Computed values

[PBEsol] NbTa2P3 [P-62m]: enthalpy of formation = -1.04 eV/atom
[revTPSS] ditantalum boride (Ta2B) [I4/mcm] (remark: doubtful: it includes the strain energy of another functional's geometry): enthalpy of formation = -0.59 eV/atom
[r²SCAN] TaNbC2 [P4/mmm]: enthalpy of formation = -0.71 eV/atom
[MACE-MPA-0 (machine-learned potential)] Ag2BeSiO4 [Pc]: enthalpy of formation = -1.87 eV/atom